{"compound": "amorphous Al2O3 film surface with an areal OH density of 7.2/nm²", "system": "reaction O-H* + MoF6 → O-MoF5* + HF at a full inhibitor layer of ethanol (bound by EtOH + OH* → C2H5O* + H2O; 5.4 per nm²), less one molecule per cell,, supercell area of 1.11 nm²", "method": "optB88-vdW//r2SCAN+rVV10", "remark": "not checked against measurements; one patch of a glass that a learned potential made; the slab has a lower form", "transition-state destabilization by the inhibitor (positive if raised), inhibited minus uninhibited surface at their respective best sites [eV]": 0.96}